Computed values

With DFT-LDA, we obtain for Ga1 Sb1 Se2 Te1 (Cm, #8) a density of states within about 0.4 eV of the Fermi energy of 0.289 states/eV per atom.
Calculations on Ba2 O6 Sn1 Ta1 (P4/mmm, #123) with r2SCAN+rVV10+SOC yield a density of states within about 0.4 eV of the Fermi energy of 0.150 states/eV per atom.
Calculations on B4 Fe2 Ni1 Os1 (Pm, #6) with MS2 yield a density of states within about 0.4 eV of the Fermi energy of 0.432 states/eV per atom, a spin polarisation in the vicinity of the Fermi level of -19.61 % and a largest local spin magnetic moment μ$_{spin}$ of 1.802 μ_B.
With GGA-PBEsol, we obtain for a neutral Pt-on-Au antisite in Pt3Au (C2/c) (32-atom cell) a density of states within about 0.4 eV of the Fermi energy of 1.186 states/eV per atom.
With DFT-LDA, we obtain for Nb1 S2 Se2 W1 (P$\bar{6}$m2, #187) (remark: doubtful) a density of states within about 0.4 eV of the Fermi energy of 0.397 states/eV per atom.
Calculations on substitutional selenium on the sulfur site ($\mathrm{Se_{S}}$) in As1 Ce1 S1 (P4/nmm, #129) (x_Se = 25%) with revPBE yield a density of states within about 0.4 eV of the Fermi energy of 1.401 states/eV per atom, a spin polarisation in the vicinity of the Fermi level of 78.50 % and a largest local spin magnetic moment μ$_{spin}$ of 0.770 μ_B.
Calculations on substitutional vanadium on the tantalum site (site 1 of 3) in C7 Ta5 Zr2 (P$\bar{1}$, #2) (substitution level 1/10) with r²SCAN yield a density of states within about 0.4 eV of the Fermi energy of 0.315 states/eV per atom.
Calculations on substitutional oxygen on the nitrogen site ($\mathrm{O_{N}}$) (next to 3 Hf and 3 Zr) in C1 Hf1 N2 Zr2 (P3m1, #156) (substitution level 1/8) with SCAN yield a density of states within about 0.4 eV of the Fermi energy of 0.272 states/eV per atom.